DFT results

clean (0001) surface of ruthenium, one impact of a neutral 5 eV H atom, incident perpendicular to a 0 K slab, targeted 0.1 Å from the uppermost Ru atom, undeflected path passing 0.10 Å from a top Ru atom and 1.48 Å from one 2.0 Å below the top
functional: r²SCAN molecular dynamics
remark: not checked against measurements; one trajectory, not a mean; leaves out the loss to the electrons, which may be larger
angle of reflection θr of H relative to the normal: 13 °
lab-frame scattering angle of reflected H w.r.t. its incident direction: 167 °